Computed values

Task: estimate the PBEsol result for Rh_Ti in half-Heusler TiPtGe (F-43m) (substitution level 1/8) (remark: doubtful: the moment doesn't fit the electron count, so bands are partly filled on this k-mesh).
Answer: net spin magnetic moment per cell 0.558 Bohr magnetons and maximum local spin moment 0.215 Bohr magnetons

Q: What does r²SCAN+rVV10 give for Mn_Si in C40 chromium disilicide (P6_222) (substitution level 1/18)?
A: The net spin magnetic moment per cell is 4.964 Bohr magnetons and the maximum local spin moment is 3.319 Bohr magnetons.

Q: What does r2SCAN give for triclinic Cs4Al4AsTe7 (P1) (two solute atoms far from each other)?
A: The net spin magnetic moment per cell is 2 Bohr magnetons, the maximum local spin moment is 0.403 Bohr magnetons and the pair interaction energy (negative = attractive) is -0.034 eV.

Task: estimate the r²SCAN+rVV10 result for a neutral P vacancy (site 3 of 5) in In2Al6P5As3 (P3m1) (48-atom cell) (remark: doubtful).
Answer: net spin magnetic moment per cell 0.903 Bohr magnetons